regular arsenic-arsenic bond near the interface of Al₂O₃ with the arsenic-terminated (001) face of In₀.₅Ga₀.₅As, 1.2 Å into the In0.5Ga0.5As from interface 1, the upper As-terminated (001) face of In0.5Ga0.5As against Al2O3, total charge 0, reaction: among the atoms of As-As + NH3, a step that breaks As-Al, O-Al and N-H and forms As-H | HISS (remark: one path at one site in one model; the products have a lower arrangement; not checked against measurements) | energy of the final state relative to the neutral site alone and NH3 in the gas: -0.03 eV
near-interface V_O for SiO₂ on the polar c-plane faces of 4H-SiC, 3.1 Å into the amorphous SiO2 from interface 1, the Si face, (0001), of 4H-SiC against SiO2, total charge 0, reaction: Si-Si + NH3 → Si-NH2 + H-Si | RPBE (remark: one path at one site in one model; the bonds that change differ from those named; an end point may not be fully relaxed; the products have a lower arrangement; not checked against measurements) | energy of the final state relative to the neutral site alone and NH3 in the gas: 0.66 eV